low-cristobalite SiO2(101) carrying 4.9 single (non-geminal) silanols per nm², reaction O-H* + HfCl4 → O-HfCl3* + HCl at a full inhibitor layer of (dimethylamino)trimethylsilane (bound by SiMe3(NMe2) + H* → SiC3H9* + C2H7N; 2.5 per nm²), less one molecule per cell,, supercell area of 1.63 nm² by optB88-vdW//r²SCAN+rVV10 (remark: not checked against measurements) => E(separated products) − E(separated reactants) -0.26 eV
amorphous HfO2 with 6.7 OH/nm², reaction HfCl4 → HfCl3* + Cl* at a full inhibitor layer of HCOOH (bound by HCOOH + OH* → CHO2* + H2O; 6.7 per nm²), supercell area of 1.19 nm² by ωB97M-V//r²SCAN+rVV10 (remark: not checked against measurements; one patch of a glass that a learned potential made; other bonds change too) => ΔE, separated reactants → adsorbed products -0.23 eV
Mo (110), bare, reaction MoF6 → MoF4* + F* + F* at a full inhibitor layer of (dimethylamino)trimethylsilane (bound by SiMe3(NMe2) → SiC5H14N* + ½ H2; 2.0 per nm²), less one molecule per cell,, supercell area of 1.54 nm² by rev-vdW-DF2//r²SCAN+rVV10 (remark: not checked against measurements; other bonds change too) => ΔE, separated reactants → adsorbed products -5.21 eV
hexagonal-phase La2O3(0001) hydroxylated to 10.0 OH groups/nm², reaction MoO2Cl2 → MoO2Cl* + Cl* at a full inhibitor layer of aniline (bound by aniline + OH* → C6H6N* + H2O; 3.3 per nm²), supercell area of 1.20 nm² by rev-vdW-DF2//r²SCAN+rVV10 (remark: not checked against measurements; other bonds change too; the slab has a lower form; the surface has many forms, and lower ones may exist) => ΔE, separated reactants → adsorbed products -1.16 eV
Cu2O(100) with 5.6 bridging OH per nm² (a model of copper's native oxide), carrying the product of O-H* + RuCpEt(CO)2 → O-RuEt(CO)2* + CpH, reaction RuEt(CO)2* + H2 → RuH(CO)2* + C2H6, supercell area of 1.43 nm² by HSE06-D3(BJ)//r²SCAN+rVV10 (remark: not checked against measurements; the precursor's own reaction is doubtful) => E(separated products) − E(separated reactants) 0.47 eV, overall reaction energy, separated reactants to separated products (annealed surface) -0.57 eV
Ru (0001), bare, reaction RuO4 → RuO4* (between the inhibitors) at a full inhibitor layer of 1-octanethiol (bound by OctSH → C8H17S* + ½ H2; 5.7 per nm²), supercell area of 1.57 nm² by optB88-vdW//r²SCAN+rVV10 (remark: not checked against measurements; the inhibitors move aside, over an unknown barrier) => ΔE, separated reactants → adsorbed products -2.04 eV
TiN (100), bare, reaction [C2H5S]* + Ru(EtCp)2 → EtCp* + [C2H5S]Ru(EtCp) (Ru(EtCp)2 = bis(ethylcyclopentadienyl)ruthenium) at a full inhibitor layer of ethanethiol (bound by EtSH → C2H5S* + ½ H2; 5.0 per nm²), less one molecule per cell,, supercell area of 1.78 nm² by rev-vdW-DF2//r²SCAN+rVV10 (remark: not checked against measurements) => E(separated products) − E(separated reactants) 2.63 eV
model ruthenium native oxide, disordered RuO2 on Ru(0001), OH density 3.8 per nm², reaction O-H* + HfCp2Cl2 → O-Hf(C5H5)2Cl* + HCl (HfCp2Cl2 = dichlorobis(cyclopentadienyl)hafnium), supercell area of 1.57 nm² by RPBE//r²SCAN+rVV10 (remark: not checked against measurements; its electronic state is in doubt; one patch of a glass that a learned potential made) => ΔE, separated reactants → adsorbed products 1.15 eV, E(separated products) − E(separated reactants) 1.22 eV, gaseous product desorption energy 0.07 eV
bare cubic-phase TaN(100) with a distortion, reaction Hf(NMe2)4 → C8H23HfN4* + H* (by C-H scission, on the surface's metal atoms; Hf(NMe2)4 = tetrakis(dimethylamido)hafnium), supercell area of 1.54 nm² by RPBE//r²SCAN+rVV10 (remark: not checked against measurements; a structure isn't fully relaxed; its electronic state is in doubt; the ideal slab's distortion is peculiar to this cell) => reaction energy to the adsorbed products relative to the separated reactants (annealed surface) -0.30 eV
Si(110), with one H on each top Si atom, reaction Si-H* + Si3H8 → Si-SiH2(SiH3)* + SiH4, 1.25 nm² cell by ωB97M-V//r²SCAN+rVV10 (remark: not checked against measurements) => ΔE, separated reactants → adsorbed products -0.55 eV, E(separated products) − E(separated reactants) -0.33 eV, gaseous product desorption energy 0.21 eV
amorphous MoO3 with 4.1 OH per nm² (a model of molybdenum's native oxide), carrying the product of Ru(cymene)(chd) → Ru(cymene)* + chd, reaction Ru(cymene)* + H2 → RuH(cymene)* + H* (with that H on an atom that held the fragment), supercell area of 1.46 nm² by r²SCAN+rVV10 (remark: not checked against measurements; one patch of a glass that a learned potential made; the precursor's own reaction is doubtful) => ΔE, separated reactants → adsorbed products -0.22 eV
amorphous Si3N4 with F and NH surface densities of 4.3 and 4.3 nm⁻², respectively, reaction N-H* + Mo(PhEt)2 → N-Mo(PhEt)(PhEt·H)* (Mo(PhEt)2 = bis(ethylbenzene)molybdenum), supercell area of 1.16 nm² by ωB97M-V//r²SCAN+rVV10 (remark: not checked against measurements; a structure isn't fully relaxed; its edge-sharing tetrahedra may be unusually reactive; one patch of a glass that a learned potential made; the slab has a lower form) => ΔE, separated reactants → adsorbed products 0.33 eV
Co (0001), bare, reaction Hf(MeCp)2Me2 → Hf(MeCp)2Me* + Me* (Hf(MeCp)2Me2 = dimethylbis(methylcyclopentadienyl)hafnium), supercell area of 1.47 nm² by rev-vdW-DF2//r²SCAN+rVV10 (remark: not checked against measurements) => reaction energy to the adsorbed products relative to the separated reactants (annealed surface) -1.83 eV
amorphous WO3 with 4.1 OH per nm² (a model of tungsten's native oxide), carrying the product of O-H* + MoCp2H2 → O-MoH2(C5H5)* + CpH, reaction MoH2(C5H5)* + H2 → MoH3* + CpH, 1.46 nm² cell by r²SCAN+rVV10 (remark: not checked against measurements; one patch of a glass that a learned potential made) => E(separated products) − E(separated reactants) 1.83 eV
hydroxylated wurtzite ZnO(0001), with 5.6 bridging OH per nm², reaction O-[C3H9Si]* + MoO2Cl2 → O-MoOCl2(O[C3H9Si])* at a full inhibitor layer of (dimethylamino)trimethylsilane (bound by SiMe3(NMe2) + H* → SiC3H9* + C2H7N; 2.8 per nm²), less one molecule per cell,, 1.44 nm² cell by HSE06-D3(BJ)//r²SCAN+rVV10 (remark: not checked against measurements; other bonds change too; the polar slab has an unscreened field) => ΔE, separated reactants → adsorbed products -1.90 eV
clean CoSi2(111) terminated by a Si-Co-Si trilayer, reaction C4H9S* → C4H8 + SH* at a full inhibitor layer of butanethiol (bound by BuSH → C4H9S* + H*; 3.6 per nm²), supercell area of 1.10 nm² by RPBE//r²SCAN+rVV10 (remark: r2SCAN+rVV10 missed its lab check on layers' densities and losses) => reaction energy to the adsorbed products 0.93 eV, reaction energy ΔE, products fully separated 0.26 eV, gaseous product desorption energy -0.67 eV
Pt (111), bare, reaction Ru(acac)2(CO)2 → Ru(acac)(CO)2* + acac* (Ru(acac)2(CO)2 = bis(acetylacetonato)dicarbonylruthenium), supercell area of 1.67 nm² by RPBE//r²SCAN+rVV10 (remark: not checked against measurements; its electronic state is in doubt) => ΔE, separated reactants → adsorbed products 0.88 eV
p(2×2) asymmetric-dimer structure of clean Ge(100), reaction Si3H8 → SiH(SiH3)2* + H*, supercell area of 1.28 nm² by HSE06-D3(BJ)//r²SCAN+rVV10 (remark: not checked against measurements) => ΔE, separated reactants → adsorbed products -2.33 eV
bare Cu(111), reaction Mo(PhEt)2 → C16H19Mo* + H* (by C-H scission; Mo(PhEt)2 = bis(ethylbenzene)molybdenum), 1.48 nm² cell by optB88-vdW//r²SCAN+rVV10 (remark: not checked against measurements; a structure isn't fully relaxed) => ΔE, separated reactants → adsorbed products -1.23 eV
amorphous Al2O3 with 7.2 OH per nm², reaction O-H* + Ru(acac)2(CO)2 → O-Ru(acac)(CO)2* + Hacac (Ru(acac)2(CO)2 = bis(acetylacetonato)dicarbonylruthenium), 2.22 nm² cell by HSE06-D3(BJ)//r²SCAN+rVV10 (remark: not checked against measurements; one patch of a glass that a learned potential made; the slab has a lower form) => ΔE, separated reactants → adsorbed products -0.64 eV, E(separated products) − E(separated reactants) 0.79 eV, gaseous product desorption energy 1.43 eV
bare tetragonal W2N(001), of the β-Mo2N type, reaction Hf(NMe2)4 → C8H23HfN4* + H* (by C-H scission, on the surface's metal atoms; Hf(NMe2)4 = tetrakis(dimethylamido)hafnium), 1.46 nm² cell by RPBE//r²SCAN+rVV10 (remark: not checked against measurements; its electronic state is in doubt; the slab has a lower form) => reaction energy to the adsorbed products relative to the separated reactants (annealed surface) -1.23 eV
Ta (110), bare, reaction Hf(NMe2)4 → C8H23HfN4* + H* (by C-H scission; Hf(NMe2)4 = tetrakis(dimethylamido)hafnium), supercell area of 1.23 nm² by RPBE//r²SCAN+rVV10 (remark: not checked against measurements) => reaction energy to the adsorbed products relative to the separated reactants (annealed surface) -1.36 eV